DFT results

Task: estimate the r2SCAN+rVV10 result for amorphous SnO2–Ga2O3 (82.4 mol% SnO2, 17.6 mol% Ga2O3) (remark: a learned potential made the glass).
Answer: mass density ρm 6.225 g/cc, Young's modulus 119.122 GPa, average cation CN 5.522, mean nearest-neighbour bond distance 2.024 Å and E_form -1.798 eV atom⁻¹

Q: What does a learned potential give for amorphous Si0.95Ti0.05O1.66N0.23?
A: The ρ_mass is 2.355 g/cc, the atom density is 69.622 atoms/nm³ and the average cation coordination is 4.014.